Calculated properties

Within DFT (r2SCAN), ordered Hg0.25Cd0.75S0.75Te0.25 (#160) is found to have a formation energy of -0.59 eV per atom. Ru3Pt2NiAl2 (#123) was studied in hybrid DFT (HSE06) (remark: doubtful: it includes the strain energy of another functional's geometry), where its formation energy equals -0.28 eV per atom. PbMg2Se2Te (#156) was studied in SCAN, where its formation energy equals -0.97 eV per atom. Nb2Ni (#129) was studied in RPA@r²SCAN, where its formation energy equals -0.09 eV per atom. Within PET-OMAD-S (machine-learned potential), TiMo2Se2Te4 (#156) (remark: doubtful: it includes the strain energy of another functional's geometry) is found to have a formation energy of -0.51 eV per atom. SnMo2S2Se4 (#156) was studied in rev-vdW-DF2, where its formation energy equals -0.40 eV per atom. Within DFT (PBEsol), FeCo3Ni3 (P63/m) is found to have a formation energy of -0.04 eV per atom. Within PET-OMat-S (machine-learned potential), AgCuHgGeTe4 (#1) is found to have a formation energy of -0.10 eV per atom. Sc4Cu3Pd (#65) was studied in DFT (PBEsol), where its formation energy equals -0.44 eV per atom. Mg3SnGe5P6 (#8) was studied in MS0 (remark: doubtful: it includes the strain energy of another functional's geometry), where its formation energy equals -0.14 eV per atom. Within r²SCAN+rVV10, V4WC4O (#166) is found to have a formation energy of -0.74 eV per atom. Within DFT (PBEsol), a sheet of AmOBr is found to have a formation energy of -2.62 eV per atom. Within optPBE-vdW, Pt4Cd3Al (I4/mmm) is found to have a formation energy of -0.46 eV per atom. ScHfGa4 (#216) was studied in DFT (r2SCAN), where its formation energy equals -0.47 eV per atom. Co2PtNi8 (#12) was studied in optPBE-vdW (remark: doubtful: it includes the strain energy of another functional's geometry), where its formation energy equals -0.02 eV per atom. Within DFT (r2SCAN), ordered YAgHf0.5Zr0.5S4 (#12) is found to have a formation energy of -1.70 eV per atom. Within SOGGA, HgIn4As4Se (#160) is found to have a formation energy of -0.16 eV per atom. Within PET-OMat-S (machine-learned potential), Ga3Te2Se2 (#12) is found to have a formation energy of -0.28 eV per atom. Within PET-OMat-S (machine-learned potential), LaGdNi4Ga2 (#187) is found to have a formation energy of -0.52 eV per atom. TaNbSbO7F (#38) was studied in DFT (PBEsol), where its formation energy equals -2.42 eV per atom. Within DFT (LDA), HfSn4Se7Te3 (#156) (remark: doubtful: it includes the strain energy of another functional's geometry) is found to have a formation energy of -0.42 eV per atom. Within DFT (PBEsol), La3AuN3 (#123) is found to have a formation energy of -1.24 eV per atom. Within LAK, Sr2NiCuP2 (#187) (remark: doubtful: it includes the strain energy of another functional's geometry) is found to have a formation energy of -0.88 eV per atom. Within PET-OMat-S (machine-learned potential), Lu2N (#186) is found to have a formation energy of -1.16 eV per atom. Within HSE06+D3(BJ), HfPtS4 (C2/m) (remark: doubtful: it includes the strain energy of another functional's geometry) is found to have a formation energy of -1.09 eV per atom. TiNiCu2 (#129) was studied in DFT (PBEsol), where its formation energy equals -0.20 eV per atom. Hf7P3 (#186) was studied in PET-OMat-S (machine-learned potential), where its formation energy equals -0.85 eV per atom. ScSnH5 (#71) was studied in DFT (r2SCAN), where its formation energy equals 0.10 eV per atom. Within PET-MAD-S 1.6 (machine-learned potential), BaSr4SnS6 (#12) is found to have a formation energy of -2.13 eV per atom. Within SevenNet-0 (machine-learned potential), PrSeCl (#129) is found to have a formation energy of -2.09 eV per atom. Pt3Cu2Zn3 (#71) was studied in DFT (PBEsol), where its formation energy equals -0.37 eV per atom. Within DFT (PBEsol), cubic CaMn7O12 (remark: not the ground state) is found to have a formation energy of -1.89 eV per atom.